Calculated properties

gaseous TaF3(OH), name: trifluoro(hydroxo)tantalum; G0W0@ωB97X-D3(BJ)//ωB97X-D3(BJ) (remark: not checked against measurements); ionization energy of occupied level 1, counted from the highest, degenerate levels grouped 8.3 eV; ionization energy of occupied level 2, counted from the highest, degenerate levels grouped 13.3 eV; ionization energy of occupied level 3, counted from the highest, degenerate levels grouped 13.7 eV; ionization energy of occupied level 4, counted from the highest, degenerate levels grouped 14.8 eV; ionization energy of occupied level 5, counted from the highest, degenerate levels grouped 15.2 eV; ionization energy of occupied level 6, counted from the highest, degenerate levels grouped 15.6 eV
gaseous FeCpEt(CO)2, name: dicarbonyl(cyclopentadienyl)(ethyl)iron; G0W0@ωB97X-D3(BJ)//ωB97X-D3(BJ) (remark: not checked against measurements); ionization energy of occupied level 1, counted from the highest, degenerate levels grouped 7.8 eV; ionization energy of occupied level 2, counted from the highest, degenerate levels grouped 8.3 eV; ionization energy of occupied level 3, counted from the highest, degenerate levels grouped 8.4 eV; ionization energy of occupied level 4, counted from the highest, degenerate levels grouped 8.8 eV; ionization energy of occupied level 5, counted from the highest, degenerate levels grouped 9.7 eV; ionization energy of occupied level 6, counted from the highest, degenerate levels grouped 9.7 eV
gaseous SiHI, name: iodosilylene; G0W0@ωB97X-D3(BJ)//ωB97X-D3(BJ); ionization energy of occupied level 1, counted from the highest, degenerate levels grouped 9.1 eV; ionization energy of occupied level 2, counted from the highest, degenerate levels grouped 10.4 eV; ionization energy of occupied level 3, counted from the highest, degenerate levels grouped 12.1 eV; ionization energy of occupied level 4, counted from the highest, degenerate levels grouped 16.5 eV
gaseous Si(tBu)Cl3, name: (tert-butyl)trichlorosilane; G0W0@ωB97X-D3(BJ)//ωB97X-D3(BJ); ionization energy of occupied level 1, counted from the highest, degenerate levels grouped 10.8 eV; ionization energy of occupied level 2, counted from the highest, degenerate levels grouped 11.7 eV; ionization energy of occupied level 3, counted from the highest, degenerate levels grouped 12.0 eV; ionization energy of occupied level 4, counted from the highest, degenerate levels grouped 12.3 eV; ionization energy of occupied level 5, counted from the highest, degenerate levels grouped 12.7 eV; ionization energy of occupied level 6, counted from the highest, degenerate levels grouped 13.1 eV
gaseous PCl2(NEt2), name: dichloro(diethylamino)phosphine; G0W0@ωB97X-D3(BJ)//ωB97X-D3(BJ); ionization energy of occupied level 1, counted from the highest, degenerate levels grouped 9.4 eV; ionization energy of occupied level 2, counted from the highest, degenerate levels grouped 9.8 eV; ionization energy of occupied level 3, counted from the highest, degenerate levels grouped 11.1 eV; ionization energy of occupied level 4, counted from the highest, degenerate levels grouped 11.7 eV; ionization energy of occupied level 5, counted from the highest, degenerate levels grouped 11.9 eV; ionization energy of occupied level 6, counted from the highest, degenerate levels grouped 12.5 eV
gaseous Rh(iPr-amd)(CO)2, name: dicarbonyl(N,N'-diisopropylacetamidinato)rhodium; G0W0@ωB97X-D3(BJ)//ωB97X-D3(BJ) (remark: not checked against measurements); ionization energy of occupied level 1, counted from the highest, degenerate levels grouped 7.5 eV; ionization energy of occupied level 2, counted from the highest, degenerate levels grouped 7.8 eV; ionization energy of occupied level 3, counted from the highest, degenerate levels grouped 8.6 eV; ionization energy of occupied level 4, counted from the highest, degenerate levels grouped 9.3 eV; ionization energy of occupied level 5, counted from the highest, degenerate levels grouped 9.9 eV; ionization energy of occupied level 6, counted from the highest, degenerate levels grouped 10.1 eV
gaseous NiCl2(NCMe), name: (acetonitrile)dichloronickel; G0W0@ωB97X-D3(BJ)//ωB97X-D3(BJ) (remark: not checked against measurements); ionization energy of occupied level 1, counted from the highest, degenerate levels grouped 10.0 eV; ionization energy of occupied level 2, counted from the highest, degenerate levels grouped 10.3 eV; ionization energy of occupied level 3, counted from the highest, degenerate levels grouped 10.4 eV; ionization energy of occupied level 4, counted from the highest, degenerate levels grouped 10.5 eV; ionization energy of occupied level 5, counted from the highest, degenerate levels grouped 10.6 eV; ionization energy of occupied level 6, counted from the highest, degenerate levels grouped 10.9 eV
gaseous Si(NH2)2, name: diamidosilicon; G0W0@ωB97X-D3(BJ)//ωB97X-D3(BJ); ionization energy of occupied level 1, counted from the highest, degenerate levels grouped 8.9 eV; ionization energy of occupied level 2, counted from the highest, degenerate levels grouped 9.9 eV; ionization energy of occupied level 3, counted from the highest, degenerate levels grouped 11.3 eV; ionization energy of occupied level 4, counted from the highest, degenerate levels grouped 14.2 eV; ionization energy of occupied level 5, counted from the highest, degenerate levels grouped 16.6 eV; ionization energy of occupied level 6, counted from the highest, degenerate levels grouped 17.3 eV